Crystal & System & Functional & Remark & Thermochemical threshold at 0 K [eV] \\
\hline
the gas-phase dissociative electron attachment e⁻ + OiPr → iPr + O⁻ & parent molecule: isopropoxyl radical & ωB97M-V//ωB97X-D3(BJ) & not checked against measurements & 2.50 \\
the gas-phase ion-pair formation e⁻ + Fe(chd)(CO)2 → Fe(CO)2⁻ + chd⁺ + e⁻ & chd: 1,3-cyclohexadiene & r2SCAN-D4//ωB97X-D3(BJ) & not checked against measurements; the double hybrid and the other functionals disagree; a ground state's spin is unsure & 9.20 \\
the gas-phase ion-pair formation e⁻ + Ge(NH2) → Ge⁺ + NH2⁻ + e⁻ & - & PBE0-D3(BJ)//ωB97X-D3(BJ) & not checked against measurements & 10.89 \\
gas-phase ion-pair formation e⁻ + AlMe2(OH2) → AlMe2⁻ + H2O⁺ + e⁻ & - & CCSD(T)//ωB97X-D3(BJ) & not checked against measurements & 12.09 \\
electron-impact dissociative attachment of BFI$_{2}$ gas forming BI$_{2}$ and F⁻ & - & B2GP-PLYP-D3(BJ)//ωB97X-D3(BJ) & not checked against measurements & 3.48 \\
the gas-phase ion-pair formation e⁻ + AlHI → AlH⁺ + I⁻ + e⁻ & - & ωB97M-V//ωB97X-D3(BJ) & not checked against measurements & 7.27 \\
gas-phase dissociative electron attachment e⁻ + CuCp(CO) → Cu(CO) + Cp⁻ & - & r2SCAN-D4//ωB97X-D3(BJ) & not checked against measurements & 2.20 \\
gas-phase dissociative electron attachment e⁻ + SiH2(OEt)2 → SiH(OEt)2⁻ + H & - & ωB97M-V//ωB97X-D3(BJ) & not checked against measurements & 2.66 \\